SbGaSe₂Te in Cm, nanosheet, 1L nanosheet / r²SCAN+D3(BJ) / cleavage energy: 0.33 J m⁻²
2H-SnS2 in P-3m1, sheet, 3 layers / PBE+D3(BJ) / cleavage energy: 0.33 J m⁻²
MoSSe in Cm, nanosheet, 2L / r²SCAN+D3(BJ) / cleavage energy: 0.44 J m⁻²
GeSb₂Se₂Te₂ in R3m, nanosheet, 2L / DFT-LDA / cleavage energy: 0.53 J m⁻²